Computed values

According to ωB97M-V//ωB97X-D3(BJ), gaseous SSF (name: fluorosulfidosulfur) (remark: not checked against measurements) has an adiabatic ionization energy of 9.18 eV.
According to ωB97X-D3(BJ), gaseous BiPh2⁻ (singlet, anion of: diphenylbismuth) has a distance from central Bi to ligand C of 2.249 angstrom and an angle subtended at Bi by two C atoms of 94 °.